First-principles data

Q: What does r2SCAN with the gap of HSE06, with independent particles give for LiCaMgPTe in P3m1?
A: The maximum refractive index over all polarization directions at a wavelength of 532 nm is 2.88.